Computed values

According to r2SCAN meta-GGA, Ru incorporated on the Sn sublattice (Ru_Sn) in Sn6SiO8 (I-4m2, tetragonal) (1 in 12) has a substitution energy E_sub of 3.89 eV. At the MACE-MPA-0 (machine-learned potential) level, Bi incorporated on the Sb sublattice (Bi_Sb) in InBaSb (Pnma, orthorhombic) (1 in 8) shows a substitution energy E_sub of 0.28 eV.